Calculated properties

MoO(OH)Cl₂* + H* → MoOCl₂* + H₂O* on Mo(110)
functional: rev-vdW-DF2
remark: this method missed its lab check; the saddle is only one stage's, and another may be higher; DFT didn't follow the whole path; further bonds break past the saddle
activation barrier with respect to the separately adsorbed reactants: 1.47 eV